[GGA-PBE] ordered GaP0.6As0.4 (I-4m2): heat of formation = -0.4 eV per atom
[PBE+U] BaFe2B2O7 (Cmcm): heat of formation = -2.5 eV per atom
[GGA-PBE] Pb3ZrTi2O9 (Pm) (remark: doubtful: it includes the strain energy of another functional's geometry): heat of formation = -2.3 eV per atom
[GGA-PBEsol] ordered SrTi0.5Hf0.5O3 (P4/mmm): heat of formation = -3.4 eV per atom